DFT results

Compound, Space group, System, Theory, Result
IrAl, Pm-3m, using the NiAl cell parameters, GGA-PBE, electronic DOS in a window of about ±0.2 eV centered on the Fermi energy 0.198 states/eV per atom; mean magnitude of the group velocity on the Fermi surface 5.591 10⁵ m/s; Hill shear modulus 153.7 GPa; VRH Young's modulus 407.8 GPa; elastic modulus C11 529.0 GPa; elastic modulus C12 324.6 GPa
hcp thallium, -, -, GGA-PBEsol, electronic DOS in a window of about ±0.2 eV centered on the Fermi energy 0.410 states/eV per atom; intraband plasma frequency ωp (isotropic average) 7.750 eV; in-plane Drude plasma frequency 7.247 eV; intraband plasma energy for polarisation parallel to the c axis 8.667 eV; ρ0λ averaged over transport directions 10.87 10⁻¹⁶ Ω m²; (ρλ)_ab 12.44 10⁻¹⁶ Ω m²